* Ta2SiC in P63/mmc, dilute Hf solute: r2SCAN dissolution energy of hafnium -1.45 eV, solution energy of Hf at the solubility limit 0.43 eV, Hf impurity relaxation volume Ω_rel 2.7 Å3
* Co₂₁Sn₂B₆ in Fm-3m, hafnium dissolved at low concentration: r2SCAN dissolution energy of hafnium -2.05 eV, solution energy of Hf at the solubility limit 0.01 eV, Hf impurity relaxation volume Ω_rel 1.3 Å3
* NbB3 in C2/c, dilute Hf solute: r2SCAN dissolution energy of hafnium -3.18 eV, solution energy of Hf at the solubility limit 0.03 eV, Hf impurity relaxation volume Ω_rel 1.9 Å3
* Nb₃B₄ in Immm, hafnium dissolved at low concentration: r2SCAN dissolution energy of hafnium -1.88 eV, solution energy of Hf at the solubility limit 0.07 eV, Hf impurity relaxation volume Ω_rel 1.9 Å3